PF₂* dissociation to PF* + F* at the (111) surface of rhodium / r2SCAN+rVV10//rev-vdW-DF2 (remark: the same calculation in rev-vdW-DF2 missed its lab check; the slab's lower magnetic state isn't used) / activation energy from the adsorbed reactant 0.84 eV
dissociative (e,2e) reaction of gas-phase SnF₄(C₂H₄) leading to neutral SnF₃(C₂H₄) and the F⁺ ion / ωB97M-V//ωB97X-D3(BJ) (remark: not checked against measurements) / thermochemical reaction threshold ΔE(0 K) 22.03 eV